Compound  Space group  Functional  Remark  Effective mass of electrons [m₀]
In3AlGa2Se6  Cm, monoclinic  r²SCAN+rVV10  doubtful: it relaxed to a cell whose proportions differ from the given one's by over 8%  0.25
CsTlSnCl6  F-43m, cubic  LDA  -  0.50
Mg2ZnSi3N6  Cm, monoclinic  PBE+D3(BJ)  -  0.27
YTaO4  P21, monoclinic  LDA  -  1.35
GeS2  P42/nmc, tetragonal  r²SCAN+D3(BJ)  -  0.23
Sr2HfZrO6  I4/m, tetragonal  PBE  -  0.68
SnGeSi2O8  P1, triclinic  LAK  -  0.55
BiSbSeTe2  R3m, rhombohedral  r²SCAN+D3(BJ)  -  0.10